Simulation summary

Q: What does revPBE give for a neutral Li interstitial in SiO2 (P1) (24-atom cell, Si-rich) (remark: doubtful: it includes the strain energy of another functional's geometry)?
A: The E_f is 1.31 eV.